2H-ScCuO₂, Hg at the Cu position, 1/8 substitution
functional: GW (G0W0 from r²SCAN)
theoretical HOMO-LUMO energy gap ΔE_HL: 0.968 eV